a dielectric-dependent hybrid+SOC gives the β-Al0.25In0.25Ga1.5O3–β-In0.5Al0.5GaO3 heterointerface, pseudomorphic on β-Al0.25In0.25Ga1.5O3(010) an electron barrier from β-Al0.25In0.25Ga1.5O3 into β-In0.5Al0.5GaO3 of -0.0712 eV, a calculated E_g(β-Al0.25In0.25Ga1.5O3) of 4.94 eV and a calculated E_g(β-In0.5Al0.5GaO3) of 4.69 eV.

HSE06+SOC gives the GaSb0.875As0.125–Al0.25Ga0.75As0.3125Sb0.6875 heterointerface, pseudomorphic on InP(001) an electron barrier from GaSb0.875As0.125 into Al0.25Ga0.75As0.3125Sb0.6875 of 0.0646 eV, a hole barrier from GaSb0.875As0.125 into Al0.25Ga0.75As0.3125Sb0.6875 of 0.277 eV, a calculated E_g(GaSb0.875As0.125) of 0.659 eV and a calculated E_g(Al0.25Ga0.75As0.3125Sb0.6875) of 1.00 eV.